First-principles data

compound  symmetry  functional  remark  result
CsTiF₅  P4/mmm, No. 123  PBEsol  -  cell volume per atom 19.4 Å^3/atom
PaIO₆  R3̄, No. 148  r2SCAN  -  ω_max(Γ) without LO-TO splitting 843 cm-1; ν (strongest Raman line) 555 cm-1; scattering efficiency S of the strongest band at Raman shifts above 50 cm⁻¹ 546.4 10⁻⁹ per cm and steradian; differential Raman cross-section per unit volume summed over all non-LO lines above 50 cm⁻¹ 1513.8 10⁻⁹ per cm and steradian; Raman peak area ratio A_strongest/A_total for non-LO modes above 50 cm⁻¹ 36 %
Rb₂LiH₂(BH₄)  P4̄m2, No. 115  r2SCAN  -  heat of formation -0.35 eV atom⁻¹
Ca₂HoBiO₆  R3, No. 146  r2SCAN  4f moments left out  net magnetic moment μ 0.00 Bohr magnetons per atom